Calculated properties

r²SCAN predicts that SnSeS(110) (Imma, orthorhombic) (10.6 Å film) has an electron affinity (EA) of 5.20 eV. GGA-PBEsol gives the (001) surface of rock-salt SnSb (Fm-3m) (6.1 Å film) a surface energy γ of 0.25 J/m².